DFT results

TaIr₂RuSi₂ [I4mm, no. 107] by PBEsol (remark: doubtful: the average over energy may be far from the value at the Fermi level itself, and can even change the other way) → density of states within about 0.4 eV of the Fermi energy 0.297 states/eV per atom
Y₈C₃N [R3̄m, no. 166] by HSE06 → density of states within about 0.4 eV of the Fermi energy 0.492 states/eV per atom
TiAuZn2 [Fm-3m], neutral Zn vacancy, 32-atom cell by r2SCAN → density of states within about 0.4 eV of the Fermi energy 0.691 states/eV per atom
Y6AsN2S2 [C2/m] by HSE06 → density of states within about 0.4 eV of the Fermi energy 0.319 states/eV per atom